| Formula | Space group | System | Theory | Remark | Result |
|---|---|---|---|---|---|
| Sr2PdNiAs4 | Pm, no. 6 | cadmium at the palladium position, 1 in 4 | BLYP | doubtful: the average over energy may be far from the value at the Fermi level itself, and can even change the other way | density of electronic states g(E) within roughly 0.4 eV on either side of the Fermi level 0.414 states/eV per atom |
| H4MnPO5F | P-1, no. 2 | - | r2SCAN+rVV10 | - | lattice constant a 5.435 angstrom; b-axis length 5.647 angstrom; lattice constant c 7.876 angstrom |